[r2SCAN+rVV10] C10H3Br2Cl2IN2 (P1): hole effective mass at 2 degrees from the crystallographic a direction = 8.7 mₑ, hole effective mass at 6° from the normal to the ac plane = 15 mₑ